First-principles data

a (010)-oriented Ba2ThCu2S5 surface in No. 12 (6.1 Å film) was studied in PET-MAD-S 1.6 (machine-learned potential), where its E_surf equals 0.96 J/m2. Within rev-vdW-DF2, a (11-20)-oriented CaAuAs surface in No. 187 (10.8 Å film) (remark: doubtful: it includes the strain energy of another functional's geometry) is found to have an E_surf of 0.91 J/m2. Within DFT-LDA, a (0001)-oriented Ag8Cu surface in No. 148 (6.9 Å film) (remark: doubtful: it includes the strain energy of another functional's geometry) is found to have an E_surf of 1.13 J/m2. a (101)-oriented Hf3Ge2 surface in No. 127 (9.7 Å film) was studied in HSE06 hybrid DFT (remark: doubtful: it includes the strain energy of another functional's geometry), where its E_surf equals 2.31 J/m2. a (110)-oriented TaVW4 surface in No. 123 (6.7 Å film) was studied in DFT (PBEsol), where its E_surf equals 3.47 J/m2. a (110)-oriented Fe5PtPd3Ni surface in No. 99 (3.7 Å film) was studied in EAM (force field), where its E_surf equals 1.92 J/m2. a (100)-oriented ordered MgSn0.5Si0.5P2 surface in No. 82 (14.5 Å film) was studied in DFT (PBEsol), where its E_surf equals 0.95 J/m2. a (100)-oriented Mn3P surface in No. 82 (8.8 Å film) was studied in r2SCAN meta-GGA (remark: doubtful), where its E_surf equals 1.54 J/m2. Within DFT-LDA, a (100)-oriented BiMnSe3 surface in No. 11 (12.0 Å film) (remark: doubtful: it includes the strain energy of another functional's geometry) is found to have an E_surf of 0.47 J/m2. a (100)-oriented NaSr3Sb2H surface in No. 71 (11.8 Å film) was studied in r2SCAN+D3(BJ)+SOC (remark: doubtful: it includes the strain energy of another functional's geometry), where its E_surf equals 1.05 J/m2. a (11-20)-oriented TaTi2O6 surface in No. 162 (5.0 Å film) was studied in r2SCAN meta-GGA, where its E_surf equals 1.03 J/m2. Within HSE06 hybrid DFT, a (0001)-oriented NiCu2 surface in No. 164 (6.1 Å film) (remark: doubtful: it includes the strain energy of another functional's geometry) is found to have an E_surf of 1.33 J/m2. Within r2SCAN meta-GGA, the (110) surface of VAu3 in P4/nmm (4.4 Å film) is found to have an E_surf of 1.19 J/m2. a (110)-oriented Ra2SrPtO6 surface in No. 225 (9.1 Å film) was studied in PET-MAD-S 1.6 (machine-learned potential), where its E_surf equals 1.28 J/m2. Within SevenNet-l3i5 (machine-learned potential), a (10-11)-oriented Co2Pd3 surface in No. 166 (9.2 Å film) is found to have an E_surf of 1.35 J/m2. a (001)-oriented LaIn3Bi2 surface in No. 15 (18.4 Å film) was studied in DFT (PBEsol), where its E_surf equals 0.40 J/m2. Within HISS+SOC, the (010) surface of HfTi2SiO8 in Cmm2 (9.7 Å film) (remark: doubtful: it includes the strain energy of another functional's geometry) is found to have an E_surf of 1.14 J/m2. Within r2SCAN meta-GGA, the (0001) surface of C40 TaGe2 in P6422 (11.2 Å film) is found to have an E_surf of 1.85 J/m2. Within PBEsol+D3(BJ), the (100) surface of lead dioxide (PbO2) in No. 62 (12.2 Å film) (remark: doubtful: it includes the strain energy of another functional's geometry) is found to have an E_surf of 0.93 J/m2. Within HSE06 hybrid DFT, the (100) surface of Pt3Pd7 in C2/m (20.6 Å film) (remark: doubtful: it includes the strain energy of another functional's geometry) is found to have an E_surf of 1.78 J/m2. a (110)-oriented ScAgZn2 surface in No. 216 (4.5 Å film) was studied in HSE06 hybrid DFT (remark: doubtful: it includes the strain energy of another functional's geometry), where its E_surf equals 1.05 J/m2. a (100)-oriented LaHf2Ir2 surface in No. 139 (6.7 Å film) was studied in DFT (PBEsol), where its E_surf equals 1.82 J/m2. a (100)-oriented Ag3Br2Cl2 surface in No. 2 (7.8 Å film) was studied in mBEEF (remark: doubtful: it includes the strain energy of another functional's geometry), where its E_surf equals 0.14 J/m2. The (001) surface of SrIr4Ga2Ge4 in I-42m (8.9 Å film) was studied in DFT (PBEsol), where its E_surf equals 1.77 J/m2. Within r2SCAN+rVV10, a (0001)-oriented MgAg4Al2 surface in No. 166 (13.9 Å film) (remark: doubtful: it includes the strain energy of another functional's geometry) is found to have an E_surf of 0.96 J/m2. a (010)-oriented Rb4NiO4 surface in No. 12 (12.7 Å film) was studied in r2SCAN+rVV10 (remark: doubtful: it includes the strain energy of another functional's geometry), where its E_surf equals 0.72 J/m2. Within DFT-LDA, a (11-20)-oriented ordered Ca2AgIn0.5Ga0.5 surface in No. 166 (7.8 Å film) (remark: doubtful: it includes the strain energy of another functional's geometry) is found to have an E_surf of 0.90 J/m2. The (100) surface of arsenopyrite-type RhP2 in P21/c (10.6 Å film) was studied in optB88-vdW (remark: doubtful: it includes the strain energy of another functional's geometry), where its E_surf equals 1.29 J/m2. Within r2SCAN meta-GGA, the (10-10) surface of Mg3Y3Zn2Al in P-62m (13.1 Å film) is found to have an E_surf of 1.32 J/m2. a (10-10)-oriented MgLaPd2Ge2 surface in No. 164 (3.7 Å film) was studied in HSE06 hybrid DFT (remark: doubtful: it includes the strain energy of another functional's geometry), where its E_surf equals 1.35 J/m2. Within r2SCAN meta-GGA, a (100)-oriented V4N3 surface in No. 139 (6.1 Å film) is found to have an E_surf of 1.55 J/m2. Within MACE-MPA-0 (machine-learned potential), a (10-11)-oriented Mg4Au2In surface in No. 166 (4.0 Å film) is found to have an E_surf of 0.70 J/m2.